Q: What does DFT (PBEsol) give for a V_Te[0] center in Pd7 Te1 [Fm-3m, no. 225] (Te-rich environment, 32 atoms per supercell)?
A: The formation energy is 2.29 eV.

Q: What does SOGGA give for a V_Si[0] center (site 6 of 8) in C1 Ge1 Si2 [Cm, no. 8] (48-atom supercell, referenced to the pure elements) (remark: doubtful: it includes the strain energy of another functional's geometry)?
A: The formation energy is 3.19 eV.